Rb4SiO4 [P-1], -3% uniaxial strain along [100], other dimensions held by GGA-PBEsol => energy relative to the unstrained cell 3.964 meV/atom, uniaxial stress, positive in tension -2.011 GPa
Zn4K2Cs2Sb3P [Cm, monoclinic], uniaxial strain ∥ [001]: +0.8% by r²SCAN => energy relative to the unstrained cell 0.437 meV/atom, uniaxial stress, positive in tension 0.598 GPa
AuSr2AsO6 [C2/m, monoclinic], biaxial ε∥ = +0.75%, (010) plane by MACE-MPA-0 (machine-learned potential) => energy relative to the unstrained cell 0.824 meV/atom, mean in-plane stress, positive in tension 1.264 GPa
uranium cobalt silicide (U2Co3Si) [P6_3/mmc, hexagonal], biaxial ε∥ = +3.6%, (0001) plane by r²SCAN (remark: doubtful) => energy relative to the unstrained cell 32.55 meV/atom, mean in-plane stress, positive in tension 9.697 GPa